DFT results

Q: What does GGA-PBEsol give for GaAlSb2 (P-4m2, No. 115) (at 2 GPa) (remark: without LO-TO splitting)?
A: The ω_max(Γ) is 338 1/cm.

Task: estimate the MACE-MPA-0 (machine-learned potential) result for LiAlSi (F-43m, No. 216) (+2% biaxial strain in the (110) plane, other dimensions held) (remark: without LO-TO splitting).
Answer: ω_max(Γ) 330 1/cm